{"compound": "clean monoclinic HfO2(001) surface", "system": "Cl atom (bonded to Ti; one of 2 alike) of intact adsorbed TiCl4, adsorbate coverage of 0.95 per nm²", "method": "HSE06 ΔSCF on r²SCAN+rVV10 geometries", "remark": "its lab check passed, but had no case like this; the surface is metastable, as it has a lower form; at best metastable, as a reacted form is lower", "Cl 2p3/2 core-level binding energy (CLBE, from the surface's pre-adsorption vacuum level, aligned to one measured peak) [eV]": 204.52}
{"compound": "hydroxylated α-cristobalite SiO2(101) (single silanols, 4.9 OH/nm²)", "system": "Cl atom (in CH3Cl3W; bonded to W; accepting an H bond from O; one of 3 alike) of the adsorbed product of the step O-WCl4* + AlMe3 → O-WMeCl3* + AlMe2Cl (earlier: WCl5 binds at O-H and loses Cl as HCl), adsorbate coverage of 0.61 per nm²", "method": "PBEsol ΔSCF on r²SCAN+rVV10 geometries", "remark": "its lab check passed, but had no case like this; the product may have lower forms", "Cl 2p3/2 core-level binding energy (CLBE, from the surface's pre-adsorption vacuum level, aligned to one measured peak) [eV]": 204.46}